DFT results

Crystal	Case	Method	Remark	Result
adsorbate-free Ru(0001)	surface Ru atom (bonded to 9 Ru, and to O of the adsorbate; level with the adsorbate-free surface's top heavy atom; one of 3 alike) beside intact adsorbed O2, surface coverage 0.99 nm⁻²	r2SCAN ΔSCF on r2SCAN+rVV10 geometries	at best metastable, as a reacted form is lower	core-level Ru 3d5/2 binding energy (from the Fermi level, calibrated to one measured line) 279.81 eV; core-level Ru 3d5/2 binding-energy shift (relative to the substrate's own line) -0.19 eV; initial-state part of the Ru 3d5/2 shift (relative to the substrate's own line) -0.11 eV; final-state (screening) part of the Ru 3d5/2 shift (relative to the substrate's own line) -0.08 eV
clean RuAl(110)	surface Ru atom (bonded to 6 Al and 4 Ru, and to Cl of the adsorbate; 0.1 Å above the adsorbate-free surface's top heavy atom; one of 2 alike) beside reacted BCl3 (split into BCl2 (on Ru) and Cl (on Al and Ru)), surface coverage 1.00 nm⁻²	PBEsol ΔSCF on r2SCAN+rVV10 geometries	its lab check passed, but had no case like this; its calibration, in a metal, may not carry over; other products may be lower	core-level Ru 3d5/2 binding energy (from the Fermi level, calibrated to one measured line) 278.68 eV